a trigonal Cd2 Cl1 P1(11-20) slab (#156) (6.4 Å thin film) was studied in GGA-PBE, where its E<sub>vac</sub> − E<sub>CBM</sub> equals 3.94 eV. Within GGA-PBEsol, a neutral missing H atom (v<sub>H</sub>) (14-fold site) in tetragonal La<sub>2</sub>H<sub>5</sub> (lanthanum hydride) (#141) (28-atom host supercell, La-rich regime) is found to have an E<sub>f</sub> of -0.34 eV. Within GGA-PBE, a tetragonal Ge3 Si2 Sn1(1 0 0) slab (#119) (H-terminated 8.1 Å slab) is found to have an E<sub>vac</sub> − E<sub>CBM</sub> of 3.38 eV. Within GGA-PBEsol, a N-for-O substitution (N<sub>O</sub>) (site 1 of 4) in orthorhombic W<sub>2</sub>ReO<sub>9</sub> (tungsten rhenium oxide) (#65) (sublattice concentration 1/18) (remark: doubtful) is found to have an electronic density of states near the Fermi level (within about 0.4 eV) of 0.085 states/eV per atom.